First-principles data

When MgFe3O5 (magnesium iron oxide) [Cmcm, orthorhombic] is calculated with r2SCAN+U, the theoretical density is 5.04 g cm⁻³ and the energy above the convex hull of competing phases is 67 meV/atom.
When BaSrCeSnO6 [F-43m, cubic] is calculated with r2SCAN, the theoretical density is 6.23 g cm⁻³, the energy above the convex hull of competing phases is 45 meV/atom and the cohesive energy per atom is 5.73 eV per atom.
When ideal β-cristobalite beryllium fluoride is calculated with HSE06, the theoretical min. direct gap is 9.92 eV, the theoretical density is 1.73 g cm⁻³ and the energy above the convex hull of competing phases is -1995 meV/atom. Experiment gives BeF2 (amorphous) a density of 1.98 g/cm³.
When Ti5CuSb2 (titanium copper antimonide) [I4/mcm, tetragonal] is calculated with PBE, the volume is 18 Å³/atom.
When CmPS [Pnma] is calculated with r2SCAN+rVV10, the ΔEf is -1.7 eV per atom.
When potassium nickel(IV) periodate (KNiIO6) [P312, trigonal] is calculated with r2SCAN, the volume is 14 Å³/atom.
When Hf2ON2 [P-3m1, trigonal] is calculated with PBE, the net spin moment is 0.0 μB per atom.
We ran PBE on Na2H(OH) [Pma2, orthorhombic] and found that its theoretical energy band gap is 3.6 eV.
We ran r2SCAN on Cu2Cl3 [Imm2] and found that its theoretical density is 3.49 g cm⁻³, its energy above the convex hull of competing phases is 25 meV/atom, its cohesive energy per atom is 3.02 eV per atom and its density of states at the Fermi level is 0.77 per eV per atom.
When Mg4CdTe5 (magnesium cadmium telluride) [R3m, rhombohedral] is calculated with r2SCAN, the ΔEf is -1.0 eV per atom.
We ran r2SCAN on Ti2CuAlB5 (titanium copper aluminum boride) [Cmcm, orthorhombic] (spin-paired calculation) and found that its theoretical density is 4.86 g cm⁻³, its cohesive energy per atom is 6.07 eV per atom and its density of states at the Fermi level is 0.128 per eV per atom.
When cobalt dioxide (CoO2) [P-62c, hexagonal] is calculated with r2SCAN+U, the net spin moment is 0.0 μB per atom.
When the Ba-Mg-In-Bi compound Ba2MgInBi4 [Cm, monoclinic] is calculated with r2SCAN, the ΔEf is -0.7 eV per atom.
We ran r2SCAN on Ca4Bi2O [I4/mmm] and found that its ΔEf is -1.7 eV per atom.
We ran PBE on Li3TaSe4 (lithium tantalum selenide) [P-43m, cubic] and found that its theoretical min. direct gap is 2.89 eV.
We ran PBE on LiF3 (lithium fluoride) [R-3m, rhombohedral] and found that its ΔEf is -1.4 eV per atom.